Simulation summary

crystal  system  functional  remark  Hf 4f7/2 binding energy (referenced to the vacuum level of the adsorbate-free surface, calibrated to one measured line) [eV]
hydroxylated monoclinic HfO2(001), with 7.6 bridging OH per nm²  surface Hf atom (bonded to 6 O, and to Cl of the adsorbate; 1.1 Å below the adsorbate-free surface's top heavy atom) beside the adsorbed product of the step O-H* + TaCl5 → O-TaCl4* + HCl, coverage 0.95 per nm²  HSE06 ΔSCF on r2SCAN+rVV10 geometries  its lab check passed, but had no case like this; its calibration, in a metal, may not carry over; the product may have lower forms; less sure for a transition metal in a compound  21.72